| Crystal | Space group | System | Theory | Remark | Result |
|---|---|---|---|---|---|
| free-standing (112) slab of tetragonal (P42/nmc) Hf0.5Zr0.5O2 with 8 cation layers | - | Miller indices referred to a 3.6 × 3.6 × 5.2 Å cell, alternating Hf and Zr planes, under +1.5% biaxial strain, clean surfaces | one-shot HSE06 on r2SCAN+rVV10 orbitals and geometries | not checked against measurements | energy of the bulk counterpart under the same strain above the strain-free bulk P21/c phase 138.9 meV per cation |
| low-density amorphous InGaZnO4 (5.24 g/cm³) | - | Ga atom (neighbours O at 1.84, 1.87, 1.92, 2.07 and 2.09 Å; nearest metal Ga at 3.08 Å; 2.52 Å from the defect) at interstitial H (charge +1; as a hydroxyl; nearest metals Ga at 2.4 Å, Ga at 2.5 Å, Ga at 2.5 Å, Ga at 2.6 Å and Zn at 2.8 Å) | r2SCAN ΔSCF | not checked against measurements; a learned potential made the glass; without the cell's charged background, about 0.2 eV higher per unit of positive charge | ΔEB(Ga 2p) with respect to the pristine-film Ga average 0.63 eV |
| beta-gallium sesquioxide | C2/m, No. 12 | P at the O position, charge +2, spin 1/2, on the O site with 3 Ga at a mean 1.91 Å, about C1 symmetry, nucleus: O with 3 Ga at 1.82 to 1.92 Å, 3.07 Å from the atom with the most spin | HSE06 | this charge is never the stable one | p contribution to the site's PAW-sphere spin magnetisation 0.024 electrons |
| amorphous organosilicate dielectric (SiCOH) containing one -CH3 group per silicon atom (simulated as Si22C22O33H66) | - | one H2 molecule, most favorable site in one cell, center to nearest glass atom 2.7 Å before insertion, shortest contact after insertion 2.46 Å for H–H, no thermal motion | r2SCAN+rVV10 | the glass is a bond-switching model | net AIM charge on the molecule 0.00 e; length of the intramolecular bond (r_intra) 0.746 Å; displacement of the most displaced atom of the amorphous host 0.09 Å; strain energy of the glass network 0.00 eV |